| compound | space group | system | theory | remark | bulk modulus K [GPa] |
|---|---|---|---|---|---|
| monoclinic MgAl₂Se₂Te₂ | C2 | - | PET-MAD-S 1.6 (machine-learned potential) | - | 34 |
| tetragonal MgTlAlTe₄ | I-4 | - | DFT-PBEsol | - | 27 |
| monoclinic TaCu₅Au₄ | C2/m | - | EAM (force field) | - | 130 |
| orthorhombic In₄AlP₄Sb | Imm2 | fixed In₄AlAs₄Sb cell | SevenNet-l3i5 (machine-learned potential) | - | 35 |
| cubic BaSrScRuO₆ | F-43m | - | DFT-r2SCAN | not the ground state | 165 |
| C14 Mo₂Co₃Si | - | - | DFT-r2SCAN | - | 288 |
| rhombohedral ScTi₂AlO₆ | R3 | - | SevenNet-l3i5 (machine-learned potential) | - | 197 |
| tetragonal Ca₂LiGa₃Al₄ | P-4m2 | fixed Ca₂CuGa₃Al₄ cell | DFT-PBEsol | - | 66 |